Simulation summary

When rhombohedral Sc$_{2}$Zn$_{17}$ in R$\bar{3}$m, rhombohedral is calculated with r2SCAN, the absorption of a small sphere in water (400 to 700 nm) is 8.9 μm²/μm³ and the absorption of a small sphere in water (700 to 1350 nm) is 4.6 μm²/μm³.
We ran r2SCAN on rhombohedral PaMnH$_{6}$ in R$\bar{3}$m, rhombohedral and found that its electron mass (in the ab plane) is 4.5 m_e and its electron mass (along c) is 3.7 m_e.
We ran r2SCAN+rVV10 on monoclinic TlPb$_{2}$Cl$_{5}$ in P2$_{1}$/c, monoclinic and found that its electrons per atom (filled shells, Tl 6s) is 2.0, its band centre from the valence band top (filled shells, Tl 6s) is -2.93 eV, its electrons per atom (filled shells, Tl 6p) is 0.8, its electrons per atom (filled shells, Pb 6s) is 2.0, its band centre from the valence band top (filled shells, Pb 6s) is -5.92 eV and its electrons per atom (filled shells, Pb 6p) is 1.2.
When hexagonal GdH$_{3}$ in P$\bar{3}$c1, trigonal is calculated with r2SCAN, the electrons per atom (filled shells, Gd 5d) is 1.9, the band centre from the valence band top (filled shells, Gd 5d) is -3.40 eV, the electrons per atom (filled shells, Gd 4f) is 7.1, the band centre from the valence band top (filled shells, Gd 4f) is -4.67 eV, the electrons per atom (filled shells, H 1s) is 1.2 and the band centre from the valence band top (filled shells, H 1s) is -3.61 eV.
When monoclinic CuMnP$_{2}$S$_{6}$ in C2, monoclinic is calculated with r2SCAN+rVV10, the gap slope with pressure is -46.0 meV/GPa, the calculated gap slope with log volume is 1.20 eV, the calculated least direct gap slope with log volume is 1.63 eV, the log moment slope with log volume is 0.26 and the hydrostatic bulk modulus is 26.2 GPa.
When trigonal MgGeF$_{6}$ in P312, trigonal is calculated with r2SCAN, the electrons per atom (filled shells, Ge 4s) is 0.5, the band centre from the valence band top (filled shells, Ge 4s) is -6.53 eV, the electrons per atom (filled shells, Ge 4p) is 0.7, the band centre from the valence band top (filled shells, Ge 4p) is -3.74 eV, the electrons per atom (filled shells, F 2p) is 5.7 and the band centre from the valence band top (filled shells, F 2p) is -1.54 eV.
When monoclinic SbP$_{5}$O$_{15}$ in P2$_{1}$/m, monoclinic is calculated with r2SCAN+rVV10 shifted to the HSE06 gap, the refractive index at long wavelengths is 1.63, the electronic permittivity is 2.67, the refractive index at 589 nm is 1.65, the birefringence at long wavelengths is 0.028, the birefringence at 589 nm is 0.035 and the Abbe number is 44.
When tetragonal Mg$_{14}$TiVO$_{16}$ in P4/mmm, tetragonal is calculated with r2SCAN+U, the electrons per atom (filled shells, Ti 3d) is 2.6, the band centre from the valence band top (filled shells, Ti 3d) is -1.89 eV, the electrons per atom (filled shells, V 3d) is 3.6, the band centre from the valence band top (filled shells, V 3d) is -2.10 eV, the electrons per atom (filled shells, O 2p) is 5.5 and the band centre from the valence band top (filled shells, O 2p) is -5.97 eV.